Simulation summary

| formula | case | functional | remark | atoms-in-molecules (AIM) net molecular charge [e] | longest intramolecular bond length [Å] | largest shift in position of a host atom [Å] | strain energy stored in the glass [eV] |
|---|---|---|---|---|---|---|---|
| Si$_{36}$O$_{75}$H$_6$ model of amorphous SiO$_2$ with a 1:6 OH-to-Si ratio | one CO2 molecule, at the transition state in the bottleneck of one simulation cell, within a ring of 9 Si and 9 O, centered 1.22 Å from the nearest atom of the unperturbed glass, shortest contact C···O 2.44 Å | r2SCAN+rVV10 | the glass is a bond-switching model; a lower path may be missing | -0.04 | 1.168 | 2.05 | 0.93 |